Computed values

When the carbon-chlorine pair (C_O–Cl_O) in monoclinic ZrO₂ [P2₁/c, monoclinic] (charge -2, spin 1/2, on the O site with 4 Zr at a mean 2.21 Å and the O site with 3 Zr at a mean 2.09 Å, about C1 symmetry, nucleus: Zr with 7 O at 2.06 to 2.29 Å, 5.55 Å from the atom with the most spin) is calculated with hybrid DFT (HSE06) (remark: hardly checked against measurements for such a metal; much of the isotropic part may be the PAW potential's error; the isotropic part is numerically unsure by about 3 MHz; the orbital term is left out, and may be large; the isotropic part lacks core polarization), the isotropic hyperfine parameter a for zirconium-91 is -5.29 MHz.